DFT results

EuBi2O4At (P4/mmm, tetragonal) was studied in r2SCAN, where its closest Bi–O contact distance equals 2.25 Å, its closest Eu–O contact distance equals 2.44 Å and its closest Bi–At contact distance equals 3.74 Å. NbFe5Al4 (P4/mmm, tetragonal) was studied in r2SCAN, where its mean Bader charge on niobium atoms equals 0.87 e, its mean Bader charge on iron atoms equals -1.34 e and its mean Bader charge on aluminum atoms equals 1.45 e.